Calculated properties

[DFT-PBEsol] orthorhombic TiTaW6 (Pmmm), -0.8% biaxial strain parallel to (001): DOS within ~0.2 eV of EF = 0.483 states/eV per atom, total energy per atom referenced to zero strain = 3.146 meV atom⁻¹, ⟨σ∥⟩ (tension positive) = -3.738 GPa
[PBE+D3(BJ)] orthorhombic AlBNP (Pmm2): DOS within ~0.2 eV of EF = 0.145 states/eV per atom
[DFT-PBE] orthorhombic SnGe (Pmm2) (remark: doubtful): DOS within ~0.2 eV of EF = 0.097 states/eV per atom
[DFT-PBE] tetragonal Na2ScBiSb (P4/nmm): DOS within ~0.2 eV of EF = 0.771 states/eV per atom
[DFT-PBE] tetragonal RuCoNiSi6 (I4mm), at a pressure of 6 GPa: DOS within ~0.2 eV of EF = 0.344 states/eV per atom
[DFT (LDA)] trigonal Al2B2N3P (P3m1): DOS within ~0.2 eV of EF = 0.072 states/eV per atom
[DFT-PBE] rhombohedral Li4Ag2ZnGe (R3m): DOS within ~0.2 eV of EF = 0.256 states/eV per atom
[DFT-r2SCAN] hexagonal Ni2Si, at a pressure of 5 GPa: DOS within ~0.2 eV of EF = 0.521 states/eV per atom